crystal  system  theory  remark  thermochemical threshold energy at 0 K [eV]
TeF2 + O⁺ + 2e⁻ channel in the electron ionization of gas-phase TeOF2  -  r2SCAN-D4//ωB97X-D3(BJ)  not checked against measurements  18.28
the gas-phase dissociative ionization e⁻ + Mo(CO)5(CNMe) → Mo(CO)4(CNMe) + CO⁺ + 2 e⁻  CNMe: methyl isocyanide  r2SCAN-D4//ωB97X-D3(BJ)  not checked against measurements  15.58
the gas-phase dissociative electron attachment e⁻ + AuBr → Au + Br⁻  -  r2SCAN-D4//ωB97X-D3(BJ)  not checked against measurements  -0.58
gas-phase dissociative ionization e⁻ + AlCl2(OiPr) → AlCl(OiPr)⁺ (rearranged) + Cl + 2 e⁻  -  ωB97M-V//ωB97X-D3(BJ)  not checked against measurements  12.06